Calculated properties

| Formula | Case | Functional | Remark | Lower limit of log10 of the uptake rate on TiN(100) over that on Si$_3$N$_4$ at 150 °C | Lower limit of log10 of the uptake rate on TiN(100) over that on Si$_3$N$_4$ at 250 °C | Lower limit of log10 of the uptake rate on TiN(100) over that on Si$_3$N$_4$ at 350 °C | Upper bound of the log10 uptake-rate ratio of TiN(100) to Si$_3$N$_4$ at 150 °C | Upper bound of the log10 uptake-rate ratio of TiN(100) to Si$_3$N$_4$ at 250 °C | Upper bound of the log10 uptake-rate ratio of TiN(100) to Si$_3$N$_4$ at 350 °C |
|---|---|---|---|---|---|---|---|---|---|
| uncovered TiN(100) vs. amorphous Si$_3$N$_4$ functionalized with NH$_2$ at 4.3/nm² and NH at 4.3/nm² | initial uptake of bis(cyclopentadienyl)ruthenium after the inhibitor trimethoxy(propyl)silane (100 Pa; a layer with a one-molecule gap in each cell wherever it stays), P$_{prec}$ = 10 Pa | transition-state theory on rev-vdW-DF2//r2SCAN+rVV10 (no better than guessing on published processes) | this method missed its lab check on sticking probabilities; first steps on ideal surfaces, not a film's selectivity; one patch of a glass that a learned potential made; the limits are for a further step that takes 1 s or no time; the slab has a lower form; this approach missed its lab check on selectivity | 11.9 | 9.8 | 8.4 | 16.9 | 13.9 | 11.8 |